DFT results

formula; space group; system; method; remark; result
HfNbTe4; P-3m1; -; rMS-RPBEl; -; DOS within ~0.4 eV of E_F 0.462 states/eV per atom
VW2Si6; I4/mmm; Mn substituting for V, 1 in 4; SCAN+rVV10; -; DOS within ~0.4 eV of E_F 0.213 states/eV per atom
La10Ge3As3; P-62m; -; PBEsol; -; DOS within ~0.4 eV of E_F 1.020 states/eV per atom
Nb₄S₂Se₂Ta; C2/m; phosphorus atom occupying a sulfur lattice site (P_S), 1 in 6; PBEsol; -; DOS within ~0.4 eV of E_F 0.503 states/eV per atom
In2HgTe2; P-1; neutral Te interstitial, 30-atom cell; PBEsol; doubtful: a label or description may not fit the structure that was computed; DOS within ~0.4 eV of E_F 0.346 states/eV per atom
Pt2NiCu5; Pbam; neutral Ni vacancy, 32-atom cell; vdW-DF2; -; DOS within ~0.4 eV of E_F 0.669 states/eV per atom
intermetallic Ta₃WCo₈; P3m1; niobium atom occupying a tantalum lattice site (Nb_Ta) (next to 12 Co, 1 Ta and 3 W), 1 in 9; PBEsol; -; DOS within ~0.4 eV of E_F 1.456 states/eV per atom
tantalum molybdenum nitride (Ta₂MoN₃); P6̄m2; neutral molybdenum-site vacancy (V_Mo), 24-atom cell; r2SCAN; -; DOS within ~0.4 eV of E_F 0.296 states/eV per atom
intermetallic Ti₅Pd; Cmmm; tungsten atom occupying a titanium lattice site (W_Ti) (site 2 of 3), 1 in 20; HSE06; -; DOS within ~0.4 eV of E_F 0.781 states/eV per atom
niobium vanadium carbide (NbV₂C); Cmcm; -; PBEsol; -; DOS within ~0.4 eV of E_F 0.530 states/eV per atom
quadruple perovskite SrFe4Cu3O12; Im-3; neutral Fe vacancy, 40-atom cell; r2SCAN; -; "DOS within ~0.4 eV of E_F 0.236 states/eV per atom; DOS spin polarization near E_F -42.71 %; cell spin magnetic moment 22.27 μB; highest spin magnetic moment among all atomic sites 3.830 μB"
intermetallic MnCo₅Ga₆; Immm; -; r2SCAN; -; "DOS within ~0.4 eV of E_F 0.450 states/eV per atom; DOS spin polarization near E_F -0.21 %; highest spin magnetic moment among all atomic sites 3.397 μB"